* CaCu5-type LaNi5 [P6/mmm], -1.6% biaxial strain in the (0001) plane: GGA-PBEsol lattice strain perpendicular to the (0001) planes 1.160 %
* GeSe (germanium monoselenide), two-dimensional crystal, fixed GeS cell: HSE06@PBE calculated VBM–CBM gap 0.96 eV
* PdNi3Ge2Si2 [Pm, No. 6], 3 GPa: GGA-PBE cell volume per atom 13.4 Å³/atom
* WC-type TaC [P-6m2]: r2SCAN meta-GGA (remark: without LO-TO splitting) highest Γ-point phonon frequency 500 cm-1